Computed values

1. ordered Ba0.75Sr0.25PtIn2 (#8): r²SCAN (remark: doubtful: it includes the strain energy of another functional's geometry) energy of mixing from BaPtIn2 and SrPtIn2 in the Cmcm structure 5.181 meV/atom